compound	symmetry	method	mixing energy relative to YClBr<sub>2</sub> and YClI<sub>2</sub> in the C2/m structure [meV per atom]	harmonic mean of the directional hole effective masses [m0]	highest zone-center phonon frequency of the computed cell [1/cm]
YClIBr	C2	DFT-LDA	2.590	1.037	266.8